Simulation summary

compound & symmetry & system & method & remark & maximum stable charge state, q$_{max}$ [e] & q$_{min}$ (lowest stable charge state) [e] \\
\hline
B-Nb2O5 & C2/c & Pb on Nb's site & hybrid DFT (HSE06) & not checked against measurements & 1 & -3 \\